Calculated properties

formula; space group; case; functional; CBM depth below vacuum [eV]
tetragonal In2GaP3; I-4m2, #119; (100) surface, d_slab = 6.1 Å; RPBE; 4.62
orthorhombic Ga2AlSbAs2; Imm2, #44; (100) surface, d_slab = 8.3 Å; RPBE; 3.74